DFT results

Ti2TaMo6(010) surface (space group #12), 6.6 Å thin film by optB88-vdW -> electron work function 4.44 eV
Hf2TaSe6 (space group R-3), sheet, 3 layers by HSE06+D3(BJ) -> electron work function 4.95 eV
Hf4ZrRh (space group P4/mmm), (110) surface, 9.1 Å film by DFT-r2SCAN -> electron work function 3.94 eV
MgRuGa2 (space group P21/c), (010) surface, 3.7 Å film by DFT-r2SCAN -> electron work function 3.90 eV
Hf3RuCu2 (space group P4/mmm), (101) surface, 9.1 Å film by optB88-vdW -> electron work function 3.71 eV
Ag2Cu(110) surface (space group #69), 7.6 Å thin film by DFT-r2SCAN -> electron work function 4.14 eV
TiMo2Al(110) surface (space group #216), 6.6 Å thin film by DFT-PBEsol -> electron work function 4.52 eV
MoPt3Pd3(0001) surface (space group #176), 11.2 Å thin film by r2SCAN+rVV10 -> electron work function 5.25 eV
Fe4Co(010) surface (space group #69), 7.9 Å thin film by DFT-r2SCAN -> electron work function 4.89 eV
Cu8Sn(110) surface (space group #139), 11.0 Å thin film by DFT-HSE06 -> electron work function 4.35 eV
CoPtCu2(100) surface (space group #139), 3.6 Å thin film by MS-B86bl -> electron work function 4.67 eV
RhPt, thin (10-11)-oriented layer, film thickness ~9 Å, {533}-oriented with respect to the parent cubic axes by DFT-r2SCAN -> electron work function 5.38 eV
HfNi2Cu(100) surface (space group #139), 7.5 Å thin film by mBEEF -> electron work function 4.16 eV
SrGa5(11-20) surface (space group #191), 6.8 Å thin film by HSEsol -> electron work function 3.59 eV
Al(10-10) surface (space group #166), 10.7 Å thin film by vdW-DF-cx -> electron work function 4.00 eV [experimental value: Al (fcc, Fm-3m): work function 4.17 eV (polycrystal, mean of 3 measurements)]
Pd2Al(101) surface (space group #139), 14.1 Å thin film by HISS -> electron work function 4.32 eV
Zr5GaSn2(100) surface (space group #140), 11.1 Å thin film by r2SCAN+SOC -> electron work function 4.09 eV
Ba2N(10-11) surface (space group #166), 10.1 Å thin film by DFT-r2SCAN -> electron work function 2.01 eV
Ti2TaMo2(0001) surface (space group #166), 4.6 Å thin film by DFT (LDA) -> electron work function 3.92 eV
Y8IrZn2 (space group C2/m), (100) surface, 8.4 Å film by DFT-r2SCAN -> electron work function 3.17 eV
Ta5Ru3(110) surface (space group #123), 4.5 Å thin film by DFT-PBEsol -> electron work function 4.44 eV
TaRuRhGa(100) surface (space group #119), 4.1 Å thin film by AM05 -> electron work function 4.28 eV
NbCuSn(010) surface (space group #62), 3.9 Å thin film by HSEsol+SOC -> electron work function 4.49 eV
KAgF3(100) surface (space group #62), 6.2 Å thin film by DFT-PBEsol -> electron work function 6.12 eV